Simulation summary

At the r2SCAN meta-GGA level, interstitial Cl in amorphous InGaZnO4 of low density (4.75 g/cm³) (charge -1, as a chloride ion, with Cl bonded to In at 2.56 Å, In at 2.74 Å) (remark: a learned potential made the glass) shows a highest harmonic vibrational frequency of the defect atoms (host fixed) of 220 cm-1 and a net Bader charge of that chlorine atom of -0.68 e.
According to r2SCAN meta-GGA, O_i in a-In-Zn-O (In:Zn = 2:1) (charge -2, as an oxide ion, with O bonded to In at 2.11 Å, In at 2.14 Å, In at 2.17 Å, In at 2.27 Å) (remark: a learned potential made the glass) has a highest harmonic vibrational frequency of the defect atoms (host fixed) of 562 cm-1 and a net Bader charge of that oxygen atom of -1.29 e.
At the r2SCAN meta-GGA level, interstitial O in amorphous In-Ga-Zn oxide (In:Ga:Zn = 1:2:1) (charge -2, as an oxide ion, with O bonded to Ga at 1.86 Å, Ga at 1.89 Å, Ga at 1.92 Å, Zn at 2.33 Å) (remark: a learned potential made the glass) shows a highest harmonic vibrational frequency of the defect atoms (host fixed) of 693 cm-1 and a net Bader charge of that oxygen atom of -1.34 e.
According to r2SCAN meta-GGA, the chlorine-on-oxygen substitutional defect in Ga₂O₃ (amorphous) (charge +1, as a chloride ion, with Cl bonded to Ga at 2.36 Å, Ga at 2.42 Å, Ga at 2.44 Å) (remark: a learned potential made the glass) has a highest harmonic vibrational frequency of the defect atoms (host fixed) of 278 cm-1 and a net Bader charge of that chlorine atom of -0.62 e.
According to r2SCAN meta-GGA, Cl_i in a-In-Ga-Zn-O (In:Ga:Zn = 3:1:1) (charge -1, as a chloride ion, with Cl bonded to In at 2.56 Å, Zn at 2.85 Å, In at 2.93 Å) (remark: a learned potential made the glass) has a highest harmonic vibrational frequency of the defect atoms (host fixed) of 253 cm-1 and a net Bader charge of that chlorine atom of -0.69 e.
At the r2SCAN meta-GGA level, F on O's site in amorphous In-Ga-Zn oxide (In:Ga:Zn = 1:4:1) (charge -1, as a fluoride ion, with two electrons trapped near it, with F bonded to Ga at 1.93 Å, In at 2.24 Å, Zn at 2.32 Å) (remark: a learned potential made the glass) shows a highest harmonic vibrational frequency of the defect atoms (host fixed) of 413 cm-1 and a net Bader charge of that fluorine atom of -0.80 e.
According to r2SCAN meta-GGA, N occupying the oxygen site in amorphous 10:1:1 In-Ga-Zn oxide (charge -1, as a nitride ion, with N bonded to In at 2.08 Å, In at 2.14 Å, In at 2.18 Å, In at 2.26 Å) (remark: a learned potential made the glass) has a highest harmonic vibrational frequency of the defect atoms (host fixed) of 624 cm-1 and a net Bader charge of that nitrogen atom of -1.46 e.
According to r2SCAN meta-GGA, F_i in a-In-Ga-Zn-O (In:Ga:Zn = 4:2:3) (charge state -1, fluoride ion, bond lengths F–Zn 2.14 Å, F–In 2.26 and 2.30 Å) (remark: a learned potential made the glass) has a highest harmonic vibrational frequency of the defect atoms (host fixed) of 295 cm-1 and a net Bader charge of that fluorine atom of -0.80 e.
According to r2SCAN meta-GGA, N occupying the oxygen site in amorphous 3:1:2 In-Ga-Zn oxide (charge -1, as a nitride ion, with N bonded to In at 2.07 Å, In at 2.07 Å, In at 2.10 Å) (remark: a learned potential made the glass; in a larger cell the conduction band may take its electrons) has a highest harmonic vibrational frequency of the defect atoms (host fixed) of 663 cm-1 and a net Bader charge of that nitrogen atom of -1.42 e.
At the r2SCAN meta-GGA level, Cl_i in a-In-Zn-O (In:Zn = 1:5) (charge -1, as a chloride ion, with Cl bonded to Zn at 2.29 Å, In at 2.73 Å) (remark: a learned potential made the glass) shows a highest harmonic vibrational frequency of the defect atoms (host fixed) of 238 cm-1 and a net Bader charge of that chlorine atom of -0.67 e.
At the r2SCAN meta-GGA level, a substitutional chlorine impurity (Cl_O) in an amorphous oxide of In and Ga in the atomic ratio 1:1 (charge -1, as a chloride ion, with two electrons trapped near it, with Cl bonded to In at 2.41 Å, In at 2.56 Å, In at 2.85 Å) (remark: a learned potential made the glass; the ion has left its site, so it's more like an interstitial near a neutral vacancy) shows a highest harmonic vibrational frequency of the defect atoms (host fixed) of 314 cm-1 and a net Bader charge of that chlorine atom of -0.64 e.
At the r2SCAN meta-GGA level, F_i in a-In-Ga-O (In:Ga = 2:1) (total charge -1, fluoride configuration, first shell of F: 3 In at 2.09, 2.40 and 2.41 Å) (remark: a learned potential made the glass) shows a highest harmonic vibrational frequency of the defect atoms (host fixed) of 419 cm-1 and a net Bader charge of that fluorine atom of -0.80 e.